Computed values

1. amorphous In-Ga mixed oxide with a molar In-to-Ga ratio of 1:1, O atom (bonded to 1 In and 2 Ga; 3.74 Å from the defect) at interstitial H (charge +1; as a hydroxyl; nearest metals In at 2.6 Å, In at 2.6 Å, In at 3.0 Å, In at 3.4 Å and In at 3.4 Å): r2SCAN meta-GGA (remark: not checked against measurements; a learned potential made the glass; without the cell's charged background, about 0.2 eV higher per unit of positive charge; with the core hole its sign may differ) initial-state O 1s binding-energy shift (relative to its element's mean in the defect-free film) -0.49 eV, initial-state O 1s binding-energy shift (relative to the same atom without the defect) -0.01 eV
2. amorphous In-Zn mixed oxide with a molar In-to-Zn ratio of 1:2, O atom (bonded to 1 In and 4 Zn; to 1 In and 3 Zn without the defect; 3.80 Å from the defect) at an O vacancy (charge +2; the missing O was bonded to 2 In and 2 Zn; nearest metals In at 2.4 Å, Zn at 2.5 Å, Zn at 2.7 Å, In at 2.8 Å and Zn at 2.9 Å): r2SCAN meta-GGA (remark: not checked against measurements; a learned potential made the glass; includes a lasting rearrangement of the glass; without the cell's charged background, about 0.2 eV higher per unit of positive charge; with the core hole its sign may differ) initial-state O 1s binding-energy shift (relative to its element's mean in the defect-free film) 0.32 eV, initial-state O 1s binding-energy shift (relative to the same atom without the defect) 0.54 eV
3. amorphous In-Zn oxide (In:Zn = 5:1), O atom (bonded to 4 In; 3.43 Å from the defect) at an O vacancy holding one H (charge -1; as H on metal; the missing O was bonded to 3 In; nearest metals In at 1.7 Å, In at 1.9 Å, In at 2.3 Å, Zn at 3.0 Å and In at 3.8 Å): r2SCAN meta-GGA (remark: not checked against measurements; a learned potential made the glass; it may ionize in a larger cell; metals trap two of the electrons, and in HSE06 such forms are almost never as stable as charge +1; without the cell's charged background, about 0.2 eV higher per unit of positive charge; with the core hole its sign may differ) initial-state O 1s binding-energy shift (relative to its element's mean in the defect-free film) -0.07 eV, initial-state O 1s binding-energy shift (relative to the same atom without the defect) -0.10 eV
4. amorphous In-Ga mixed oxide with a molar In-to-Ga ratio of 1:5, O atom (bonded to 1 In and 2 Ga; 2.83 Å from the defect) at interstitial H (charge -1; as a hydroxyl; nearest metals Ga at 2.5 Å, Ga at 2.5 Å, Ga at 2.6 Å, Ga at 2.6 Å and Ga at 2.9 Å): r2SCAN meta-GGA (remark: not checked against measurements; a learned potential made the glass; metals trap two of the electrons, and in HSE06 such forms are almost never as stable as charge +1; includes a lasting rearrangement of the glass; without the cell's charged background, about 0.2 eV higher per unit of positive charge; with the core hole its sign may differ) initial-state O 1s binding-energy shift (relative to its element's mean in the defect-free film) 0.35 eV, initial-state O 1s binding-energy shift (relative to the same atom without the defect) -0.09 eV
5. amorphous Ga-Zn mixed oxide with a molar Ga-to-Zn ratio of 1:5, O atom (bonded to 3 Zn; to 4 Zn without the defect; 3.50 Å from the defect) at an O vacancy (charge +2; the missing O was bonded to 1 Ga and 3 Zn; nearest metals Zn at 2.0 Å, Zn at 2.4 Å, Zn at 2.6 Å, Ga at 2.6 Å and Zn at 3.0 Å): r2SCAN meta-GGA (remark: not checked against measurements; a learned potential made the glass; without the cell's charged background, about 0.2 eV higher per unit of positive charge; with the core hole its sign may differ) initial-state O 1s binding-energy shift (relative to its element's mean in the defect-free film) -0.83 eV, initial-state O 1s binding-energy shift (relative to the same atom without the defect) -0.56 eV
6. amorphous In-Ga mixed oxide with a molar In-to-Ga ratio of 3:1, O atom (bonded to 3 In and 1 Ga; 2.85 Å from the defect) at an O vacancy holding one H (charge -1; as H on metal; the missing O was bonded to 3 In and 1 Ga; nearest metals Ga at 1.7 Å, In at 1.9 Å, In at 2.4 Å, In at 2.5 Å and In at 3.6 Å): r2SCAN meta-GGA (remark: not checked against measurements; a learned potential made the glass; it may ionize in a larger cell; metals trap two of the electrons, and in HSE06 such forms are almost never as stable as charge +1; without the cell's charged background, about 0.2 eV higher per unit of positive charge; with the core hole its sign may differ) initial-state O 1s binding-energy shift (relative to its element's mean in the defect-free film) 0.70 eV, initial-state O 1s binding-energy shift (relative to the same atom without the defect) 0.06 eV
7. amorphous In-Zn mixed oxide with a molar In-to-Zn ratio of 1:5, O atom (bonded to 4 Zn; 2.99 Å from the defect) at an O vacancy holding one H (charge -1; as H on metal; the missing O was bonded to 1 In and 3 Zn; nearest metals Zn at 1.8 Å, Zn at 2.0 Å, Zn at 2.2 Å, In at 2.7 Å and Zn at 3.0 Å): r2SCAN meta-GGA (remark: not checked against measurements; a learned potential made the glass; it may ionize in a larger cell; metals trap two of the electrons, and in HSE06 such forms are almost never as stable as charge +1; includes a lasting rearrangement of the glass; without the cell's charged background, about 0.2 eV higher per unit of positive charge; with the core hole its sign may differ) initial-state O 1s binding-energy shift (relative to its element's mean in the defect-free film) 0.44 eV, initial-state O 1s binding-energy shift (relative to the same atom without the defect) 0.09 eV
8. amorphous In-Ga-Zn oxide (In:Ga:Zn = 1:2:1), O atom (bonded to 1 In, 1 Ga and 1 Zn; 2.83 Å from the defect) at an O vacancy holding two H (charge 0; as two H on metals; the missing O was bonded to 1 In, 1 Ga and 1 Zn; nearest metals Zn at 1.8 Å, Ga at 2.1 Å, In at 2.6 Å, Ga at 3.1 Å and Ga at 3.2 Å): r2SCAN meta-GGA (remark: not checked against measurements; a learned potential made the glass; with the core hole its sign may differ) initial-state O 1s binding-energy shift (relative to its element's mean in the defect-free film) 0.05 eV, initial-state O 1s binding-energy shift (relative to the same atom without the defect) -0.20 eV
9. non-crystalline Ga2O3, O atom (bonded to 3 Ga; 3.34 Å from the defect) at interstitial H (charge -1; as a hydroxyl; nearest metals Ga at 2.4 Å, Ga at 2.6 Å, Ga at 2.6 Å, Ga at 2.7 Å and Ga at 2.8 Å): r2SCAN meta-GGA (remark: not checked against measurements; a learned potential made the glass; metals trap two of the electrons; includes a lasting rearrangement of the glass; without the cell's charged background, about 0.2 eV higher per unit of positive charge; with the core hole its sign may differ) initial-state O 1s binding-energy shift (relative to its element's mean in the defect-free film) 0.15 eV, initial-state O 1s binding-energy shift (relative to the same atom without the defect) -0.34 eV
10. amorphous indium gallium zinc oxide with an atomic ratio of In:Ga:Zn = 1:1:2, O atom (bonded to 2 Ga and 1 Zn; 3.07 Å from the defect) (the lower in shift of 2 such) at an O vacancy holding one H (charge +1; as H on metal; the missing O was bonded to 2 Ga and 1 Zn; nearest metals Ga at 1.7 Å, Zn at 2.1 Å, Ga at 2.4 Å, Zn at 3.5 Å and Zn at 3.6 Å): r2SCAN meta-GGA (remark: not checked against measurements; a learned potential made the glass; without the cell's charged background, about 0.2 eV higher per unit of positive charge; with the core hole its sign may differ) initial-state O 1s binding-energy shift (relative to its element's mean in the defect-free film) 0.62 eV, initial-state O 1s binding-energy shift (relative to the same atom without the defect) 0.58 eV
11. amorphous In-Zn mixed oxide with a molar In-to-Zn ratio of 1:3, O atom (bonded to 1 In and 3 Zn; to 4 Zn without the defect; 3.83 Å from the defect) at an O vacancy holding one H (charge -1; as H on metal; the missing O was bonded to 3 In and 1 Zn; nearest metals Zn at 1.8 Å, In at 1.9 Å, Zn at 2.0 Å, In at 2.8 Å and In at 3.7 Å): r2SCAN meta-GGA (remark: not checked against measurements; a learned potential made the glass; it may ionize in a larger cell; metals trap two of the electrons, and in HSE06 such forms are almost never as stable as charge +1; includes a lasting rearrangement of the glass; without the cell's charged background, about 0.2 eV higher per unit of positive charge; with the core hole its sign may differ) initial-state O 1s binding-energy shift (relative to its element's mean in the defect-free film) 0.10 eV, initial-state O 1s binding-energy shift (relative to the same atom without the defect) 0.47 eV
12. amorphous Ga-Zn mixed oxide with a molar Ga-to-Zn ratio of 2:1, O atom (bonded to 1 Ga and 2 Zn; 2.46 Å from the defect) at an O vacancy holding two H (charge +2; as one H on metal and a hydroxyl; the missing O was bonded to 2 Ga and 1 Zn; nearest metals Ga at 1.8 Å, Ga at 1.9 Å, Zn at 3.2 Å, Ga at 3.4 Å and Ga at 3.5 Å): r2SCAN meta-GGA (remark: not checked against measurements; a learned potential made the glass; without the cell's charged background, about 0.2 eV higher per unit of positive charge; with the core hole its sign may differ) initial-state O 1s binding-energy shift (relative to its element's mean in the defect-free film) -0.03 eV, initial-state O 1s binding-energy shift (relative to the same atom without the defect) 0.46 eV
13. amorphous Ga-Zn mixed oxide with a molar Ga-to-Zn ratio of 5:1, O atom (bonded to 1 Ga and 2 Zn; 3.92 Å from the defect) at interstitial H (charge +1; as a hydroxyl; nearest metals Ga at 2.3 Å, Zn at 2.3 Å, Ga at 2.6 Å, Ga at 2.7 Å and Ga at 2.8 Å): r2SCAN meta-GGA (remark: not checked against measurements; a learned potential made the glass; includes a lasting rearrangement of the glass; without the cell's charged background, about 0.2 eV higher per unit of positive charge; with the core hole its sign may differ) initial-state O 1s binding-energy shift (relative to its element's mean in the defect-free film) -0.39 eV, initial-state O 1s binding-energy shift (relative to the same atom without the defect) 0.22 eV
14. amorphous indium gallium zinc oxide with an atomic ratio of In:Ga:Zn = 3:1:1, O atom (bonded to 4 In; 3.23 Å from the defect) at interstitial H (charge -1; as H on metal; nearest metals In at 1.7 Å, Ga at 2.4 Å, Ga at 2.9 Å, In at 2.9 Å and In at 3.2 Å): r2SCAN meta-GGA (remark: not checked against measurements; a learned potential made the glass; usually not the lowest form at this charge; without the cell's charged background, about 0.2 eV higher per unit of positive charge; with the core hole its sign may differ) initial-state O 1s binding-energy shift (relative to its element's mean in the defect-free film) 0.23 eV, initial-state O 1s binding-energy shift (relative to the same atom without the defect) 0.00 eV
15. amorphous In-Ga-Zn oxide (In:Ga:Zn = 2:1:3), O atom (bonded to 1 In, 1 Ga and 2 Zn; 2.91 Å from the defect) at an O vacancy (charge 0; the missing O was bonded to 3 In and 1 Zn; nearest metals In at 1.9 Å, Zn at 2.3 Å, In at 2.4 Å, In at 2.5 Å and Zn at 2.8 Å): r2SCAN meta-GGA (remark: not checked against measurements; a learned potential made the glass; it may ionize in a larger cell; with the core hole its sign may differ) initial-state O 1s binding-energy shift (relative to its element's mean in the defect-free film) 0.90 eV, initial-state O 1s binding-energy shift (relative to the same atom without the defect) 0.18 eV
16. non-crystalline In2O3, O atom (bonded to 4 In; 2.69 Å from the defect) at an O vacancy holding one H (charge +1; as H on metal; the missing O was bonded to 4 In; nearest metals In at 2.1 Å, In at 2.1 Å, In at 2.4 Å, In at 2.5 Å and In at 3.5 Å): r2SCAN meta-GGA (remark: not checked against measurements; a learned potential made the glass; without the cell's charged background, about 0.2 eV higher per unit of positive charge; with the core hole its sign may differ) initial-state O 1s binding-energy shift (relative to its element's mean in the defect-free film) 0.49 eV, initial-state O 1s binding-energy shift (relative to the same atom without the defect) 0.12 eV
17. amorphous In-Ga-Zn oxide (In:Ga:Zn = 1:3:6), O atom (bonded to 1 Ga and 2 Zn; 2.99 Å from the defect) at interstitial H (charge -1; as H on metal; nearest metals Zn at 1.7 Å, Ga at 1.7 Å, Zn at 2.5 Å, Zn at 2.9 Å and Zn at 3.1 Å): r2SCAN meta-GGA (remark: not checked against measurements; a learned potential made the glass; usually not the lowest form at this charge; without the cell's charged background, about 0.2 eV higher per unit of positive charge; with the core hole its sign may differ) initial-state O 1s binding-energy shift (relative to its element's mean in the defect-free film) -0.53 eV, initial-state O 1s binding-energy shift (relative to the same atom without the defect) 0.00 eV
18. amorphous In-Ga mixed oxide with a molar In-to-Ga ratio of 1:2, O atom (bonded to 3 In; to 3 In and 1 Ga without the defect; 2.59 Å from the defect) at interstitial H (charge -1; as a hydroxyl; nearest metals Ga at 2.3 Å, In at 2.5 Å, In at 2.5 Å, In at 2.8 Å and Ga at 3.1 Å): r2SCAN meta-GGA (remark: not checked against measurements; a learned potential made the glass; metals trap two of the electrons, and in HSE06 such forms are almost never as stable as charge +1; includes a lasting rearrangement of the glass; without the cell's charged background, about 0.2 eV higher per unit of positive charge; with the core hole its sign may differ) initial-state O 1s binding-energy shift (relative to its element's mean in the defect-free film) -0.64 eV, initial-state O 1s binding-energy shift (relative to the same atom without the defect) -1.08 eV
19. amorphous Ga-Zn oxide (Ga:Zn = 1:1), O atom (bonded to 1 Ga and 2 Zn; to 2 Ga and 1 Zn without the defect; 3.07 Å from the defect) at an O vacancy (charge 0; the missing O was bonded to 2 Ga and 1 Zn; nearest metals Ga at 1.5 Å, Ga at 1.7 Å, Ga at 3.5 Å, Ga at 3.6 Å and Zn at 3.6 Å): r2SCAN meta-GGA (remark: not checked against measurements; a learned potential made the glass; includes a lasting rearrangement of the glass; with the core hole its sign may differ) initial-state O 1s binding-energy shift (relative to its element's mean in the defect-free film) -0.59 eV, initial-state O 1s binding-energy shift (relative to the same atom without the defect) -0.27 eV
20. amorphous indium gallium zinc oxide with an atomic ratio of In:Ga:Zn = 3:2:1, O atom (bonded to 1 In, 2 Ga and 1 Zn; 2.64 Å from the defect) at interstitial H (charge -1; as H on metal; nearest metals In at 1.8 Å, Ga at 1.9 Å, Ga at 2.3 Å, In at 2.6 Å and Ga at 3.7 Å): r2SCAN meta-GGA (remark: not checked against measurements; a learned potential made the glass; usually not the lowest form at this charge; includes a lasting rearrangement of the glass; without the cell's charged background, about 0.2 eV higher per unit of positive charge; with the core hole its sign may differ) initial-state O 1s binding-energy shift (relative to its element's mean in the defect-free film) 0.52 eV, initial-state O 1s binding-energy shift (relative to the same atom without the defect) 0.10 eV
21. low-density amorphous InGaZnO4 (4.75 g/cm³), O atom (bonded to 2 Ga and 1 Zn; 2.76 Å from the defect) at an O vacancy holding one H (charge -1; as H on metal; the missing O was bonded to 2 In, 1 Ga and 1 Zn; nearest metals In at 1.7 Å, Ga at 2.0 Å, In at 2.4 Å, Zn at 2.7 Å and Zn at 3.4 Å): r2SCAN meta-GGA (remark: not checked against measurements; a learned potential made the glass; it may ionize in a larger cell; metals trap two of the electrons, and in HSE06 such forms are almost never as stable as charge +1; without the cell's charged background, about 0.2 eV higher per unit of positive charge; with the core hole its sign may differ) initial-state O 1s binding-energy shift (relative to its element's mean in the defect-free film) 0.20 eV, initial-state O 1s binding-energy shift (relative to the same atom without the defect) 0.08 eV
22. amorphous In-Ga-Zn oxide (In:Ga:Zn = 2:1:2), O atom (bonded to 1 In, 1 Ga and 2 Zn; 3.61 Å from the defect) at an O vacancy (charge 0; the missing O was bonded to 2 In and 1 Ga; nearest metals In at 1.5 Å, In at 2.0 Å, Ga at 2.1 Å, Ga at 3.2 Å and Zn at 3.4 Å): r2SCAN meta-GGA (remark: not checked against measurements; a learned potential made the glass; with the core hole its sign may differ) initial-state O 1s binding-energy shift (relative to its element's mean in the defect-free film) 0.01 eV, initial-state O 1s binding-energy shift (relative to the same atom without the defect) -0.48 eV
23. amorphous In-Ga-Zn oxide (In:Ga:Zn = 1:4:1), O atom (bonded to 1 In and 2 Ga; 2.96 Å from the defect) at an O vacancy holding one H (charge +1; as H on metal; the missing O was bonded to 2 Ga and 1 Zn; nearest metals Ga at 1.9 Å, Ga at 1.9 Å, Zn at 2.3 Å, Zn at 3.6 Å and Zn at 3.7 Å): r2SCAN meta-GGA (remark: not checked against measurements; a learned potential made the glass; without the cell's charged background, about 0.2 eV higher per unit of positive charge; with the core hole its sign may differ) initial-state O 1s binding-energy shift (relative to its element's mean in the defect-free film) 0.24 eV, initial-state O 1s binding-energy shift (relative to the same atom without the defect) 0.14 eV
24. amorphous In-Ga oxide (In:Ga = 2:1), O atom (bonded to 3 In and 1 Ga; 2.70 Å from the defect) at interstitial H (charge +1; as a hydroxyl; nearest metals In at 2.5 Å, In at 2.5 Å, In at 2.6 Å, In at 2.9 Å and Ga at 3.0 Å): r2SCAN meta-GGA (remark: not checked against measurements; a learned potential made the glass; without the cell's charged background, about 0.2 eV higher per unit of positive charge; with the core hole its sign may differ) initial-state O 1s binding-energy shift (relative to its element's mean in the defect-free film) 0.10 eV, initial-state O 1s binding-energy shift (relative to the same atom without the defect) 0.03 eV